1. La2ZnO4 [Pnma, #62]: an optimally tuned hybrid (PBE-based) tuned short-range exact-exchange mixing parameter 24.8 %, Wannier function spread (tuning orbital) 1.62 Å²
2. Cu2WSe4 (copper tungsten selenide) [I-42m, #121]: an optimally tuned hybrid (PBE-based) tuned short-range exact-exchange mixing parameter 23.8 %, Wannier function spread (tuning orbital) 2.72 Å²
3. BeGeP2 [I-42d]: an optimally tuned hybrid (PBE-based) tuned short-range exact-exchange mixing parameter 21.6 %, Wannier function spread (tuning orbital) 1.70 Å²
4. AgCdAlTe3 [Cc, #9]: an optimally tuned hybrid (PBE-based) tuned short-range exact-exchange mixing parameter 34.7 %, Wannier function spread (tuning orbital) 3.09 Å²
5. Sr2Zn2As3 [C2/m, #12]: an optimally tuned hybrid (PBE-based) tuned short-range exact-exchange mixing parameter 24.7 %, Wannier function spread (tuning orbital) 3.69 Å²
6. SrCu2O2 [I41/amd, #141]: an optimally tuned hybrid (PBE-based) tuned short-range exact-exchange mixing parameter 27.8 %, Wannier function spread (tuning orbital) 0.90 Å²
7. La4Se7S [P1, #1]: an optimally tuned hybrid (PBE-based) tuned short-range exact-exchange mixing parameter 32.6 %, Wannier function spread (tuning orbital) 2.92 Å²
8. CaNb2O4 [Pbcm, #57]: an optimally tuned hybrid (PBE-based) tuned short-range exact-exchange mixing parameter 12.5 %, Wannier function spread (tuning orbital) 5.18 Å²
9. BaCu2SnSe4 (CBTSe) [Ama2, #40]: an optimally tuned hybrid (PBE-based) tuned short-range exact-exchange mixing parameter 32.0 %, Wannier function spread (tuning orbital) 2.60 Å²
10. AgAlTe2 (silver aluminum telluride) [I-42d, #122]: an optimally tuned hybrid (PBE-based) tuned short-range exact-exchange mixing parameter 34.8 %, Wannier function spread (tuning orbital) 3.12 Å²
11. tetragonal calcium tungstate: an optimally tuned hybrid (PBE-based) tuned short-range exact-exchange mixing parameter 24.7 %, Wannier function spread (tuning orbital) 1.09 Å²
12. Ag2SnSeS2 [Cmc21]: an optimally tuned hybrid (PBE-based) tuned short-range exact-exchange mixing parameter 27.6 %, Wannier function spread (tuning orbital) 2.08 Å²
13. ZnAl2GeN4 [Pmn21, #31]: an optimally tuned hybrid (PBE-based) tuned short-range exact-exchange mixing parameter 25.1 %, Wannier function spread (tuning orbital) 1.63 Å²
14. BaYCuS3 [Cmcm, #63]: an optimally tuned hybrid (PBE-based) tuned short-range exact-exchange mixing parameter 31.6 %, Wannier function spread (tuning orbital) 2.44 Å²
15. In2Ga4O9 [P-3c1]: an optimally tuned hybrid (PBE-based) tuned short-range exact-exchange mixing parameter 24.4 %, Wannier function spread (tuning orbital) 1.32 Å²
16. Sc2MoO6 [P42/mnm, #136]: an optimally tuned hybrid (PBE-based) tuned short-range exact-exchange mixing parameter 20.2 %, Wannier function spread (tuning orbital) 1.20 Å²
17. CuBe2GaTe4 [I-42m, #121]: an optimally tuned hybrid (PBE-based) tuned short-range exact-exchange mixing parameter 31.0 %, Wannier function spread (tuning orbital) 6.69 Å²
18. Li3AsO4 (lithium arsenate) [Pmn21, #31]: an optimally tuned hybrid (PBE-based) tuned short-range exact-exchange mixing parameter 33.7 %, Wannier function spread (tuning orbital) 1.88 Å²
19. HgZn3Te4 [I-42m]: an optimally tuned hybrid (PBE-based) tuned short-range exact-exchange mixing parameter 31.1 %, Wannier function spread (tuning orbital) 4.17 Å²
20. Zr3SnO8 [Fmm2, #42]: an optimally tuned hybrid (PBE-based) tuned short-range exact-exchange mixing parameter 24.0 %, Wannier function spread (tuning orbital) 1.33 Å²
21. stannite-type Cu2CdSiTe4: an optimally tuned hybrid (PBE-based) tuned short-range exact-exchange mixing parameter 31.4 %, Wannier function spread (tuning orbital) 3.48 Å²
22. zircon-type tantalum borate: an optimally tuned hybrid (PBE-based) tuned short-range exact-exchange mixing parameter 27.0 %, Wannier function spread (tuning orbital) 0.98 Å²
23. rhombohedral BiAlO3: an optimally tuned hybrid (PBE-based) tuned short-range exact-exchange mixing parameter 23.6 %, Wannier function spread (tuning orbital) 1.67 Å²
24. Pb3TiO5 [Pmm2, #25]: an optimally tuned hybrid (PBE-based) tuned short-range exact-exchange mixing parameter 16.3 %, Wannier function spread (tuning orbital) 2.69 Å²